Formula, Symmetry, Theory, Result
In4Ga4Sn, I4/mmm, r²SCAN, mean Bader charge (In) 0.10 e; mean Bader charge (Ga) -0.09 e; mean Bader charge (Sn) -0.06 e
C6H8BrNO, P21/c, r2SCAN+rVV10, mean Bader charge (C) 0.12 e; mean Bader charge (H) 0.30 e; mean Bader charge (O) -1.22 e; mean Bader charge (N) -1.19 e; mean Bader charge (Br) -0.73 e
zincblende manganese(II) telluride, -, r2SCAN+rVV10, mean Bader charge (Mn) 0.97 e; mean Bader charge (Te) -0.97 e
Sr3SbP, Pnma, r2SCAN+rVV10, mean Bader charge (Sr) 1.40 e; mean Bader charge (Sb) -2.09 e; mean Bader charge (P) -2.11 e
Li8NpTe6, R-3, r2SCAN+rVV10, mean Bader charge (Li) 0.88 e; mean Bader charge (Np) 1.74 e; mean Bader charge (Te) -1.47 e
NaCeIn2Br6, R3, r2SCAN+U, mean Bader charge (Na) 0.88 e; mean Bader charge (Ce) 1.99 e; mean Bader charge (In) 0.76 e; mean Bader charge (Br) -0.73 e
Ti3SbS8, R-3m, r2SCAN+rVV10, mean Bader charge (Ti) 1.87 e; mean Bader charge (Sb) 1.61 e; mean Bader charge (S) -0.90 e
La3Ni4Zn4, Immm, r²SCAN, mean Bader charge (La) 1.32 e; mean Bader charge (Ni) -0.80 e; mean Bader charge (Zn) -0.19 e
K3In3RuO8, R-3m, r²SCAN, mean Bader charge (K) 0.84 e; mean Bader charge (In) 1.89 e; mean Bader charge (Ru) 1.81 e; mean Bader charge (O) -1.25 e
LaFeO3, P4mm, r2SCAN+U, mean Bader charge (La) 2.17 e; mean Bader charge (Fe) 1.89 e; mean Bader charge (O) -1.36 e
AgAu2F12, P-1, r2SCAN+rVV10, mean Bader charge (Ag) 1.37 e; mean Bader charge (Au) 2.20 e; mean Bader charge (F) -0.48 e
C9H16B9NO, P-1, r2SCAN+rVV10, mean Bader charge (C) -0.14 e; mean Bader charge (H) -0.24 e; mean Bader charge (B) 0.88 e; mean Bader charge (O) -1.33 e; mean Bader charge (N) -1.53 e
UO2Br, Cmcm, r2SCAN+rVV10, mean Bader charge (U) 2.80 e; mean Bader charge (O) -1.12 e; mean Bader charge (Br) -0.56 e
ordered Sr2Cd0.5Zn0.5, P4/mmm, r²SCAN, mean Bader charge (Sr) 0.98 e; mean Bader charge (Cd) -1.96 e; mean Bader charge (Zn) -1.96 e
K2CdTl3, Cm, r²SCAN, mean Bader charge (K) 0.74 e; mean Bader charge (Cd) -0.23 e; mean Bader charge (Tl) -0.42 e
RbBa4Sb3O, I4/mcm, r2SCAN+rVV10, mean Bader charge (Rb) 0.69 e; mean Bader charge (Ba) 1.32 e; mean Bader charge (Sb) -1.51 e; mean Bader charge (O) -1.45 e